First-principles data

Ga₅PAs₂Sb₂ (space group I-4m2), (1 0 0) facet, 4.1 Å thick film by HSE06 => EA 3.71 eV
NbTi₃N (space group R-3m), W_Nb, substitution level 1/7 by MS-B86bl => density of states within about 0.4 eV of the Fermi energy 0.617 states/eV per atom
V2GaC (space group P63/mmc), Sc substituting for Ga, 1 in 8 by SG4 => density of states within about 0.4 eV of the Fermi energy 0.614 states/eV per atom
Ni₆Pt₅Co (space group Immm), (0 0 1) facet, 11.2 Å thick film by r2SCAN => γ_surf 2.16 J/m2
Y₂CF₂, (11-20) slab, around 7 Å in thickness, indices relative to the ordered structure's axes, outermost Y exchanged for Bi by N12 => ionization potential 3.37 eV
Al₂GaIn₃As₆ (space group Cm), neutral Al_In (site 1 of 3), 36-atom simulation cell by r2SCAN => average outward relaxation of the first-neighbor shell around the defect -0.141 Å, displacement d_max of the most displaced host atom 0.148 Å
Pt6Ni5P (space group Immm) by BEEF-vdW => calculated E_gap 0.00 eV
Mn5Ga6 (space group Immm), (001) surface, 5.9 Å film by PBEsol (remark: doubtful) => spin polarisation of the electronic states near the Fermi level -13.60 %